At the HSE level, Cs2SnP2 in Ibam, #72 shows a calculated least direct gap of 2.42 eV, a calculated band gap with spin-orbit coupling of 2.09 eV and a calculated least direct gap with spin-orbit coupling of 2.42 eV.

At the r²SCAN level, CaRh5P2 in Immm shows a volume of 15.3 Å³ per atom.

At the r²SCAN level, HfMnSb2 in P-3m1, #164 shows a quadrupole coupling size (Mn) of 24.1 MHz, a highest NQR line (Mn) of 7.24 MHz, a field gradient Vzz (Sb) of 2.71 ×10²¹ V/m², a field gradient's asymmetry (Sb) of 0.00, a quadrupole coupling size (Sb) of 35.6 MHz and a highest NQR line (Sb) of 10.7 MHz.

At the r²SCAN level, Ca3Ni7Cu2 in R-3m, #166 shows a Curie temperature of 85 K, a mean field temperature of 112 K, a Curie Weiss temperature of 111 K and a magnon bandwidth of 392 meV.

According to r2SCAN+U, FeInGaO4 in Imma, #74 has a largest spin moment within a sphere of 3.50 μB and a best other order less best altermagnet of -4.4 meV per magnetic atom.

According to r2SCAN shifted to the HSE06 gap, Ca3Al2TiSi3O13F2 in P-1, #2 has a refractive index at long wavelengths of 1.74, an electronic permittivity of 3.04, a refractive index at 589 nm of 1.77, a birefringence at long wavelengths of 0.055, a birefringence at 589 nm of 0.064 and a Abbe number of 42.

According to r2SCAN+rVV10, KEuVSe4 in P21/m, #11 has a volume of 28.2 Å³ per atom.

According to r2SCAN shifted to the HSE06 gap, AgScS2 in P-3m1, #164 has a refractive index at 589 nm (across c) of 3.15 and a refractive index at 589 nm (along c) of 3.32.